DFT results

freestanding Hf₀.₅Zr₀.₅O₂ membrane with (011) faces and 8 cation layers, derived from the polar oIII polymorph (Pca2_1), polar c axis, alternating Hf and Zr planes, 1×2 supercell, 3 F⁻ adsorbed on the positive surface and 3 O replaced by F on the negative surface per 75 Å² cell | r2SCAN+rVV10 (remark: not checked against measurements; the bare film is only metastable; it may have no barrier to the lower form; only metastable) | IE shift vs. bare film (from bulk Ev, avg. of both faces): 0.90 eV
a free-standing (011) film of 8 cation layers cut from polar orthorhombic (Pca21) HfO2, polar axis c, with 3 × (O replaced by NH) on each face per 37 Å² cell | r2SCAN+rVV10 (remark: not checked against measurements; the bare film is only metastable; it may have no barrier to the lower form; sensitive to the arrangement of H; only metastable) | IE shift vs. bare film (from bulk Ev, avg. of both faces): -1.00 eV
freestanding ZrO₂ membrane with (100) faces and 6 cation layers, derived from the polar oIII polymorph (Pca2_1), top and bottom surfaces each with 2 adsorbed HCl per 26 Å² cell, polar direction c | r2SCAN+rVV10 (remark: not checked against measurements; the bare film is only metastable; sensitive to the arrangement of H) | IE shift vs. bare film (from bulk Ev, avg. of both faces): 1.05 eV